First-principles data

Calculations on AlAgNiTi [F-43m] with RPA@r2SCAN yield a ΔHf of -0.15 eV atom⁻¹.
Calculations on ZrMoV2N4 [P-6m2] with r2SCAN yield a density of states N(E) averaged over approximately EF ± 0.2 eV of 0.599 states/eV per atom, a Voigt–Reuss–Hill shear modulus of 172.3 GPa, a Hill Young's modulus EH of 435.6 GPa, a single-crystal elastic constant C11 of 495.4 GPa, a single-crystal elastic constant C12 of 186.3 GPa and a single-crystal elastic constant C13 of 202.8 GPa.
With HSE06, we obtain for Li10SiP2Se12 [P42mc] (uniaxially strained by -0.5% along [100]) (remark: doubtful) a hole effective mass (harmonic mean over directions) of 2.859 m_0.
Calculations on brookite (TiO2) (uniaxially strained by +1.5% along [100]) with r2SCAN yield a maximum distance from O to its first-shell neighbors of 2.045 Å and an average transverse strain of -0.504 %.